Simulation summary

Formula; Space group; System; Theory; Remark; Result
SnSi2O6; C2/c, no. 15; electrons as charge carriers; HSE06+SOC; -; "peak thermoelectric power factor per relaxation time at 300 K 2.9 ×10¹⁰ W/(m K² s); peak thermoelectric power factor per relaxation time at 600 K 7.9 ×10¹⁰ W/(m K² s); peak thermoelectric power factor per relaxation time at 900 K 14 ×10¹⁰ W/(m K² s)"
K2Se2O7; C2/c, no. 15; -; DFT (r2SCAN); -; "single-axis rms displacement u_rms (K, 0 K) 0.065 Å; single-axis rms displacement u_rms (Se, 0 K) 0.044 Å; single-axis rms displacement u_rms (O, 0 K) 0.074 Å"
TaPd; P4/nmm; at 300 K; DFT (r2SCAN); "metallic, and in good metals electrons carry most of the heat; the lattice part leaves out scattering by electrons, so may be too high"; "electronic thermal conductivity LσT at 300 K (Wiedemann–Franz) 50 W/m·K; κL 16 W/m·K; phonon thermal conductivity of the isotopically pure crystal 17 W/m·K; κL at 100 nm grain size 12 W/m·K; phonon thermal diffusivity Dph 6.7 mm²/s; isochoric heat capacity per unit volume 2.43 MJ/(m³ K); anharmonic phonon line width in % of frequency (heat-capacity-weighted average) 0.62"
(C6H8N4)I2; C2/m, no. 12; -; r2SCAN+rVV10; -; "phonon contribution to the Helmholtz free energy (T = 50 K) 201 meV per atom; phonon contribution to the Helmholtz free energy (T = 100 K) 199 meV per atom; phonon contribution to the Helmholtz free energy (T = 200 K) 191 meV per atom; phonon contribution to the Helmholtz free energy (T = 298 K) 179 meV per atom; phonon contribution to the Helmholtz free energy (T = 600 K) 121 meV per atom; phonon contribution to the Helmholtz free energy (T = 1000 K) 7 meV per atom"
BaBPO5; P3221; -; DFT (r2SCAN); signs depend on the cell's orientation; "d11 coefficient 1.4 pC/N; d14 coefficient 4.8 pC/N"
RuSrBa2O6; I4/m, no. 87; at a temperature of 300 K; DFT (r2SCAN); -; "100 × F_cubic/F_harmonic at classical thermal displacements 16; percentage share of four-phonon interactions in the scattering of heat-conducting phonons 27; tunnelling contribution as a percentage of thermal conductivity 32"
Tb2BaS4; Pnma, no. 62; -; r2SCAN+rVV10; -; "root mean square displacement (RMSD) of Ba along the crystallographic a axis at 298 K 0.094 Å; rms vibrational amplitude of Ba in the b direction at 298 K 0.086 Å; root mean square atomic displacement (Ba, ∥ c, 298 K) 0.096 Å; root mean square displacement (RMSD) of Tb along the crystallographic a axis at 298 K 0.090 Å; rms vibrational amplitude of Tb in the b direction at 298 K 0.079 Å; root mean square atomic displacement (Tb, ∥ c, 298 K) 0.085 Å"
BiInSe3; R3m; holes; HSE06+SOC; -; "peak thermoelectric power factor per relaxation time at 300 K 7.4 ×10¹⁰ W/(m K² s); peak thermoelectric power factor per relaxation time at 600 K 24 ×10¹⁰ W/(m K² s); peak thermoelectric power factor per relaxation time at 900 K 46 ×10¹⁰ W/(m K² s)"
MgMnTe2; P-4m2; -; r2SCAN+rVV10; -; "energy above the ground-state hull 19 meV per atom; cohesion energy 3.35 eV/atom; theoretical density 4.32 g/cm3; formation energy per atom including spin-orbit coupling -0.770 eV/atom"
MgRb2Te2; Ibam, no. 72; -; r2SCAN+rVV10; -; "maximum phonon wavenumber 290 1/cm; mean phonon frequency 104 1/cm; equivalent Debye temperature for the first phonon frequency moment 200 K; largest gap in the phonon spectrum 85 1/cm; vibrational zero-point energy 19.4 meV per atom; cv at 298 K 0.268 kJ/(kg K)"
ZnSrO2; Pnma, no. 62; p-type transport; HSE06+SOC; -; "peak thermoelectric power factor per relaxation time at 300 K 17 ×10¹⁰ W/(m K² s); peak thermoelectric power factor per relaxation time at 600 K 35 ×10¹⁰ W/(m K² s); peak thermoelectric power factor per relaxation time at 900 K 50 ×10¹⁰ W/(m K² s)"
Mo5Cu4O17; P-1, no. 2; -; r2SCAN+SOC; "The undoped crystal's own electrons and holes change the coefficient by 10 μV/K or more up to 10¹⁸ per cm³ at 600 K and up to 10²⁰ at 900 K, and the second set's often at heavier doping and lower temperature too. Those values, of which some even have their sign reversed, hang on the gap, and on giving electrons and holes the same relaxation time. r2SCAN usually makes a gap too narrow. HSE06 gives these bands a gap of 1.66 eV; The holes are so heavy that they may hop rather than move in bands, which the calculation assumes"; "Seebeck coefficient at zero doping and 600 K with 1/τ(E) ∝ DOS(E) -251 μV/K; Seebeck coefficient at zero doping and 900 K with 1/τ(E) ∝ DOS(E) -206 μV/K"
Li2SrSiO4; P3121; at 600 K; DFT (r2SCAN); -; "50% quantile of the κL-weighted phonon frequency distribution 66 1/cm; 90% quantile of the κL-weighted phonon frequency distribution 220 1/cm"
InCu3O6; Cmmm, no. 65; -; DFT (r2SCAN); -; "mean phonon frequency 365 1/cm; equivalent Debye temperature for the first phonon frequency moment 701 K; largest gap in the phonon spectrum 0 1/cm; vibrational zero-point energy 67.9 meV per atom; cv at 298 K 0.472 kJ/(kg K)"
K2MnP2S6; P21/c; -; r2SCAN+rVV10; -; ΔHf -0.9 eV/atom
SnBeAg2S4; I-4, no. 82; electrons as charge carriers; HSE06+SOC; -; "max. power factor/τ (Seebeck magnitude ≥ 100 μV/K, T = 600 K) 5.1 ×10¹⁰ W/(m K² s); max. power factor/τ (Seebeck magnitude ≥ 100 μV/K, T = 900 K) 9.4 ×10¹⁰ W/(m K² s)"
Mg2Ca2As2O; I4/mmm, no. 139; at a temperature of 300 K; DFT (r2SCAN); -; "median phonon mean free path for heat conduction 27 nm; thermal-conductivity-weighted median phonon group velocity 3.2 km/s; thermal-conductivity-weighted median phonon lifetime 7.7 ps"
AsS2; P2_1, no. 4; -; r2SCAN and r2SCAN+rVV10; -; "high-frequency dielectric constant 7.41; ionic contribution to the dielectric constant 2.87; RI 2.72; birefringence Δn 0.254; reflectance in the transparent region below the gap 0.214; electronic polarizability 11.1 Å³ per formula unit"
Ti2CN; P4/mmm, no. 123; -; DFT (r2SCAN); -; "maximum phonon wavenumber 735 1/cm; mean phonon frequency 424 1/cm; equivalent Debye temperature for the first phonon frequency moment 813 K; largest gap in the phonon spectrum 54 1/cm; vibrational zero-point energy 78.8 meV per atom; cv at 298 K 0.578 kJ/(kg K)"
O3-ScNaO2; -; -; DFT (r2SCAN); -; "energy above the ground-state hull 0.0 meV per atom; cohesion energy 5.81 eV/atom; theoretical density 3.56 g/cm3"
NiNbAs; Pnma, no. 62; -; DFT (r2SCAN); -; phonon energy ħω below which 50% of the resistivity ρ(77 K) arises 15 meV
MoLuO4Cl; P-1, no. 2; at a temperature of 600 K; DFT (r2SCAN); -; "grain-interior phonon thermal conductivity parallel to a at 100 nm grain size 1.3 W/m·K; intragrain lattice thermal conductivity along b for a grain size of 100 nm 1.4 W/m·K; κL along c in a single 100 nm grain 1.4 W/m·K"
Ca4HoO10B3; Cm, no. 8; -; DFT (r2SCAN); -; "largest electro-optic tensor element rij 2.14 pm/V; largest EO figure of merit n³r 11.4 pm/V; largest n³r divided by the dielectric constant along the field 1.08 pm/V"
HfGe2F8; C2/m, no. 12; electrons as charge carriers; HSE06+SOC; -; "thermopower S with 1e+18 carriers/cm³ at 600 K -709 μV/K; thermopower S with 1e+19 carriers/cm³ at 600 K -511 μV/K; thermopower S with 1e+20 carriers/cm³ at 600 K -313 μV/K; thermopower S with 1e+21 carriers/cm³ at 600 K -121 μV/K"
LiCaGaN2; P21/c; at 300 K; DFT (r2SCAN); -; "50% quantile of the κL-weighted phonon frequency distribution 81 1/cm; 90% quantile of the κL-weighted phonon frequency distribution 173 1/cm"
AgCsBr2; Cmcm, no. 63; electrons as charge carriers; r2SCAN+SOC; -; "thermopower S with 1e+18 carriers/cm³ at 900 K -498 μV/K; thermopower S with 1e+19 carriers/cm³ at 900 K -302 μV/K; thermopower S with 1e+20 carriers/cm³ at 900 K -128 μV/K"
schaurteite (Ca3Ge(SO4)2(OH)6·3H2O); -; -; DFT (r2SCAN); -; "root mean square atomic displacement (Ca, ∥ c, 298 K) 0.084 Å; rms thermal displacement of Ca atoms normal to the c axis at 298 K 0.096 Å; root mean square atomic displacement (Ge, ∥ c, 298 K) 0.063 Å; rms thermal displacement of Ge atoms normal to the c axis at 298 K 0.081 Å; root mean square atomic displacement (H, ∥ c, 298 K) 0.156 Å; rms thermal displacement of H atoms normal to the c axis at 298 K 0.177 Å"
Be2ZnS3; Fdd2, no. 43; at a temperature of 300 K; DFT (r2SCAN); -; "100 × F_cubic/F_harmonic at classical thermal displacements 16; percentage share of four-phonon interactions in the scattering of heat-conducting phonons 5; tunnelling contribution as a percentage of thermal conductivity 2"
LiVPO4; Cmcm; at 600 K; r2SCAN+U; -; "100 × F_cubic/F_harmonic at classical thermal displacements 21; percentage share of four-phonon interactions in the scattering of heat-conducting phonons 14; tunnelling contribution as a percentage of thermal conductivity 10"
ZnPdSr; Pnma, no. 62; -; DFT (r2SCAN); without LO-TO splitting; top zone-centre optical mode 160 1/cm
Cd2KRbP2; P-3m1, no. 164; -; r2SCAN+rVV10; without LO-TO splitting; top zone-centre optical mode 277 1/cm
MgH2Se2O6; P2_1/c, no. 14; at a temperature of 300 K; DFT (r2SCAN); -; "κph ∥ a 3.6 W/m·K; κL along b 2.4 W/m·K; LTC along the c-axis 3.2 W/m·K"